Simulation summary

- cubic GaSb [F-43m], 90° Shockley partial, Burgers vector 1/6⟨112⟩, line along ⟨110⟩, glide plane (111), core structure: glide set, with the double-period reconstruction, dipole array with cores 21 Å apart: r2SCAN meta-GGA (remark: not checked against measurements) lower end of the bond-angle range at the Ga core 91 degrees, upper limit of the bond-angle range at the Ga core 135 degrees, minimum Voronoi atomic volume deviation from the bulk value in the Ga dislocation core -5.5 %, maximum Voronoi volumetric strain of an atom at the Ga core, relative to bulk 6.9 %
- hexagonal SiC [P6<sub>3</sub>mc], basal 30° Shockley partial, 4H polytype, Burgers vector 1/3⟨1-100⟩, line along ⟨11-20⟩, glide plane (0001), core structure: shuffle set, without the glide set's core column, dipole array with cores 17 Å apart: r2SCAN meta-GGA (remark: not checked against measurements; the cell has little or no gap, so it may not be converged) lower end of the bond-angle range at the Si core 102 degrees, upper limit of the bond-angle range at the Si core 117 degrees
- cubic GaP [F-43m], 90° Shockley partial, Burgers vector 1/6⟨112⟩, line along ⟨110⟩, glide plane (111), core structure: glide set, with the single-period reconstruction, dipole array with cores 19 Å apart: r2SCAN meta-GGA (remark: not checked against measurements; the cell has little or no gap, so it may not be converged) lower end of the bond-angle range at the P core 97 degrees, upper limit of the bond-angle range at the P core 134 degrees
- cubic Ge [Fd-3m], Frank partial of vacancy type, partial with b = 1/3⟨111⟩ bounding a (111) stacking fault, ξ ∥ ⟨110⟩, lowest-energy core of those found, dipole supercell with cores 16 Å apart: r2SCAN meta-GGA (remark: not checked against measurements; the cell has little or no gap, so it may not be converged) minimum bond angle in the dislocation core 75 degrees, maximum bond angle at the dislocation core 156 degrees
- cubic C [Fd-3m], 90° Shockley partial, Burgers vector 1/6⟨112⟩, line along ⟨110⟩, glide plane (111), core structure: glide set, with the single-period reconstruction, dipole array with cores 12 Å apart: r2SCAN meta-GGA (remark: not checked against measurements) minimum bond angle in the dislocation core 98 degrees, maximum bond angle at the dislocation core 131 degrees, (ΔV/V<sub>bulk</sub>)_min of the atomic Voronoi cells at the core -7.9 %, max. ΔV/V<sub>bulk</sub> of the atomic Voronoi cells at the core 11.3 %
- cubic BP [F-43m], perfect 60° dislocation, Burgers vector 1/2⟨110⟩, line along ⟨110⟩, glide plane (111), core structure: glide set, with a 5/7 ring and a single period, dipole array with cores 16 Å apart: r2SCAN meta-GGA (remark: not checked against measurements; the cell has little or no gap, so it may not be converged) lower end of the bond-angle range at the P core 89 degrees, upper limit of the bond-angle range at the P core 136 degrees
- hexagonal GaN [P6<sub>3</sub>mc], threading edge (a-type) dislocation, Burgers vector 1/3⟨11-20⟩, line along [0001], glide plane (1-100), core structure: 5/7 ring, dipole array with cores 17 Å apart: r2SCAN meta-GGA (remark: not checked against measurements) minimum bond angle in the dislocation core 81 degrees, maximum bond angle at the dislocation core 135 degrees, (ΔV/V<sub>bulk</sub>)_min of the atomic Voronoi cells at the core -8.0 %, max. ΔV/V<sub>bulk</sub> of the atomic Voronoi cells at the core 18.4 %